Calculated properties

When a Ga atom (bonded to 4 O; 3.97 Å from the defect) at an O vacancy holding two H (charge 0; as two H on metals; the missing O was bonded to 1 In and 2 Ga; nearest metals Ga at 1.8 Å, In at 2.1 Å, Ga at 2.5 Å, Zn at 3.3 Å and Ga at 3.4 Å) in In-Ga-Zn oxide (amorphous, 2:3:1 metal atomic ratio) is calculated with DFT (r2SCAN) (remark: not checked against measurements; a learned potential made the glass; with the core hole its sign may differ), the initial-state Ga 1s core-level shift (CLS) from the mean Ga binding energy in the defect-free film is 0.23 eV and the initial-state ΔBE(Ga 1s) vs. the same atom without the defect is -0.02 eV. When a Ga atom (bonded to 5 O; 2.59 Å from the defect) at interstitial H (charge -1; as a hydroxyl; nearest metals Zn at 2.5 Å, Ga at 2.6 Å, In at 2.7 Å, Zn at 2.8 Å and Ga at 3.0 Å) in amorphous InGaZnO4 of low density (5.53 g/cm³) is calculated with DFT (r2SCAN) (remark: not checked against measurements; a learned potential made the glass; the structure isn't a minimum in HSE06; metals trap two of the electrons, and in HSE06 such forms are almost never as stable as charge +1; includes a lasting rearrangement of the glass; without the cell's charged background, about 0.2 eV higher per unit of positive charge; with the core hole its sign may differ), the initial-state Ga 1s core-level shift (CLS) from the mean Ga binding energy in the defect-free film is -0.07 eV and the initial-state ΔBE(Ga 1s) vs. the same atom without the defect is 0.29 eV. When a Ga atom (bonded to 4 O; 3.74 Å from the defect) at an O vacancy (charge 0; the missing O was bonded to 1 In and 2 Ga; nearest metals Ga at 1.2 Å, In at 1.9 Å, Ga at 2.1 Å, Ga at 3.3 Å and Zn at 3.4 Å) in In-Ga-Zn oxide (amorphous, 2:1:2 metal atomic ratio) is calculated with DFT (r2SCAN) (remark: not checked against measurements; a learned potential made the glass; it may ionize in a larger cell; with the core hole its sign may differ), the initial-state Ga 1s core-level shift (CLS) from the mean Ga binding energy in the defect-free film is 0.03 eV and the initial-state ΔBE(Ga 1s) vs. the same atom without the defect is -0.04 eV. We ran DFT (r2SCAN) on a Ga atom (bonded to 5 O; 3.25 Å from the defect) at interstitial H (charge -1; as H on metal; nearest metals Ga at 1.6 Å, In at 1.9 Å, Ga at 2.7 Å, Zn at 3.1 Å and Ga at 3.2 Å) in In-Ga-Zn oxide (amorphous, 2:2:1 metal atomic ratio) (remark: not checked against measurements; a learned potential made the glass; usually not the lowest form at this charge; without the cell's charged background, about 0.2 eV higher per unit of positive charge; with the core hole its sign may differ) and found that its initial-state Ga 1s core-level shift (CLS) from the mean Ga binding energy in the defect-free film is 0.39 eV and its initial-state ΔBE(Ga 1s) vs. the same atom without the defect is -0.11 eV. We ran DFT (r2SCAN) on a Ga atom (bonded to 4 O; 3.73 Å from the defect) at interstitial H (charge +1; as a hydroxyl; nearest metals Ga at 2.4 Å, Ga at 2.5 Å, Ga at 2.6 Å, Ga at 2.7 Å and Ga at 3.2 Å) in amorphous form of Ga2O3 (remark: not checked against measurements; a learned potential made the glass; without the cell's charged background, about 0.2 eV higher per unit of positive charge; with the core hole its sign may differ) and found that its initial-state Ga 1s core-level shift (CLS) from the mean Ga binding energy in the defect-free film is -0.31 eV and its initial-state ΔBE(Ga 1s) vs. the same atom without the defect is 0.02 eV. We ran DFT (r2SCAN) on a Ga atom (bonded to 4 O; 3.50 Å from the defect) at an O vacancy holding one H (charge -1; as H on metal; the missing O was bonded to 2 In and 1 Ga; nearest metals In at 1.4 Å, In at 1.8 Å, Ga at 2.3 Å, Zn at 3.4 Å and Zn at 3.4 Å) in In-Ga-Zn oxide (amorphous, 1:3:2 metal atomic ratio) (remark: not checked against measurements; a learned potential made the glass; metals trap two of the electrons, and in HSE06 such forms are almost never as stable as charge +1; without the cell's charged background, about 0.2 eV higher per unit of positive charge; with the core hole its sign may differ) and found that its initial-state Ga 1s core-level shift (CLS) from the mean Ga binding energy in the defect-free film is 0.09 eV and its initial-state ΔBE(Ga 1s) vs. the same atom without the defect is 0.15 eV. We ran DFT (r2SCAN) on a Ga atom (bonded to 4 O; to 5 O without the defect; 2.14 Å from the defect) at an O vacancy (charge +2; the missing O was bonded to 4 Ga; nearest metals Ga at 1.9 Å, Ga at 2.1 Å, Ga at 2.2 Å, Ga at 2.4 Å and Ga at 3.6 Å) in amorphous GaZnO_x (Ga/Zn = 5/1) (remark: not checked against measurements; a learned potential made the glass; without the cell's charged background, about 0.2 eV higher per unit of positive charge; with the core hole its sign may differ) and found that its initial-state Ga 1s core-level shift (CLS) from the mean Ga binding energy in the defect-free film is 0.67 eV and its initial-state ΔBE(Ga 1s) vs. the same atom without the defect is 0.69 eV. When a Ga atom (bonded to 4 O and 1 H; to 4 O without the defect; 1.97 Å from the defect) at interstitial H (charge -1; as H on metal; nearest metals In at 1.9 Å, Ga at 2.0 Å, Ga at 2.1 Å, Ga at 2.8 Å and Zn at 3.4 Å) in In-Ga-Zn oxide (amorphous, 4:2:3 metal atomic ratio) is calculated with DFT (r2SCAN) (remark: not checked against measurements; a learned potential made the glass; usually not the lowest form at this charge; without the cell's charged background, about 0.2 eV higher per unit of positive charge; with the core hole its sign may differ), the initial-state Ga 1s core-level shift (CLS) from the mean Ga binding energy in the defect-free film is 0.14 eV and the initial-state ΔBE(Ga 1s) vs. the same atom without the defect is 0.01 eV. When a Ga atom (bonded to 5 O; 3.82 Å from the defect) at an O vacancy holding one H (charge -1; as H on metal; the missing O was bonded to 3 Ga; nearest metals Ga at 1.8 Å, Ga at 1.9 Å, Ga at 2.2 Å, Ga at 3.3 Å and Ga at 3.9 Å) in amorphous InGaO_x (In/Ga = 1/5) is calculated with DFT (r2SCAN) (remark: not checked against measurements; a learned potential made the glass; metals trap two of the electrons, and in HSE06 such forms are almost never as stable as charge +1; without the cell's charged background, about 0.2 eV higher per unit of positive charge; with the core hole its sign may differ), the initial-state Ga 1s core-level shift (CLS) from the mean Ga binding energy in the defect-free film is -0.03 eV and the initial-state ΔBE(Ga 1s) vs. the same atom without the defect is 0.11 eV. We ran DFT (r2SCAN) on a Ga atom (bonded to 5 O; 3.68 Å from the defect) at interstitial H (charge -1; as a hydroxyl; nearest metals Ga at 2.4 Å, Ga at 2.5 Å, In at 2.6 Å, Ga at 2.7 Å and In at 2.9 Å) in In-Ga-Zn oxide (amorphous, 1:4:1 metal atomic ratio) (remark: not checked against measurements; a learned potential made the glass; metals trap two of the electrons, and in HSE06 such forms are almost never as stable as charge +1; includes a lasting rearrangement of the glass; without the cell's charged background, about 0.2 eV higher per unit of positive charge; with the core hole its sign may differ) and found that its initial-state Ga 1s core-level shift (CLS) from the mean Ga binding energy in the defect-free film is -0.54 eV and its initial-state ΔBE(Ga 1s) vs. the same atom without the defect is -0.29 eV.